Computed values

compound & system & functional & remark & ¹⁷O C_Q [MHz] & asymmetry ηQ of the quadrupole coupling tensor \\
\hline
amorphous oxide with a metal composition of In:Ga:Zn = 1:4:1 & O atom (of a hydroxyl; neighbours Ga at 1.85 Å (which has 4 O), In at 2.11 Å (5 O); H at 1.020 Å; 1.02 Å from the defect) at interstitial H (charge +1; as a hydroxyl; nearest metals In at 2.4 Å, Ga at 2.5 Å, Ga at 2.6 Å, Ga at 2.8 Å and Ga at 3.0 Å) & DFT (r2SCAN) & such values missed their lab check; a learned potential made the glass & 5.54 & 0.53 \\